compound & symmetry & case & theory & surface energy γ [J m-2] \\
\hline
(N₃S₄)(NO₃) & P2₁/c & (102̄) face & r2SCAN+rVV10 & 0.1 \\
MnGeI₄ & C2/m & (111) face & r2SCAN+rVV10 & 0.2 \\
In₂TeSe & P6̄m2 & (101̄3) face & r2SCAN meta-GGA & 0.4 \\
Nd₂Nb₃Si₄ & Pnma & (101) face & r2SCAN meta-GGA & 1.7 \\